First-principles data

r2SCAN run on hexagonal niobium disilicide, elements: metals finished: energy of the cheapest swap of two unlike atoms = 4.74 eV
r2SCAN run on Li3VO4 (lithium orthovanadate) (Pmn21), elements: metals finished: energy of the cheapest swap of two unlike atoms = 4.45 eV
r2SCAN run on La3Au3Sb4 (I-43d) finished: energy of the cheapest swap of two unlike atoms = 3.69 eV
r2SCAN run on CuPt-ordered Ga0.5Al0.5As finished: energy of the cheapest swap of two unlike atoms = 0.00 eV